Within r2SCAN+rVV10, Se$_{69}$Sb$_{19}$Ge$_{12}$ glass (remark: a learned potential made the glass; this method failed its lab check; its conductivities tend to be low) is found to have an AF thermal conductivity at 600 K of 0.147 W/(m K).